First-principles data

| compound | symmetry | system | theory | result |
|---|---|---|---|---|
| SrAg4P2 | R-3m | - | HSE06 hybrid DFT | density of states within about 0.2 eV of the Fermi level 0.031 states/eV per atom; shear modulus (Hill average) 26.48 GPa; Young's modulus (Hill average) 70.36 GPa; elastic constant C11 128.0 GPa; elastic constant C12 63.35 GPa; elastic constant C13 36.64 GPa |
| titanium arsenide | P63/mmc | under uniaxial strain of +1.5% in the [11-20] direction | DFT-LDA | density of states within about 0.2 eV of the Fermi level 0.425 states/eV per atom; energy relative to the unstrained cell 1.774 meV/atom; uniaxial stress, positive in tension 2.286 GPa |
| HfV2 | I4/mmm | - | DFT-LDA | density of states within about 0.2 eV of the Fermi level 1.242 states/eV per atom; mean Fermi velocity 2.922 10⁵ m/s |
| VRu2Zn | P4/mmm | [110] axis strained by -1.5%, remaining dimensions unchanged | HSE06 hybrid DFT | density of states within about 0.2 eV of the Fermi level 0.457 states/eV per atom; mean Fermi velocity 4.803 10⁵ m/s; energy relative to the unstrained cell 4.089 meV/atom; uniaxial stress, positive in tension -6.800 GPa |
| Zr2Ta2Au | I4/mmm | - | LDA+SOC | density of states within about 0.2 eV of the Fermi level 0.972 states/eV per atom |
| Ti3Co2Cu3 | P-62m | - | HSE06 hybrid DFT | density of states within about 0.2 eV of the Fermi level 0.332 states/eV per atom; shear modulus (Hill average) 79.77 GPa; Young's modulus (Hill average) 204.6 GPa; elastic constant C11 271.6 GPa; elastic constant C12 111.0 GPa; elastic constant C13 87.82 GPa |
| CoAl3 | P63/mmc | - | HSE06 hybrid DFT | density of states within about 0.2 eV of the Fermi level 0.139 states/eV per atom; shear modulus (Hill average) 76.14 GPa; Young's modulus (Hill average) 193.9 GPa; elastic constant C11 257.4 GPa; elastic constant C12 141.4 GPa; elastic constant C13 43.53 GPa |
| Ta2V3Mn | R-3m | same cell size and shape as Zr2V3Mn | r2SCAN+rVV10 | density of states within about 0.2 eV of the Fermi level 0.439 states/eV per atom |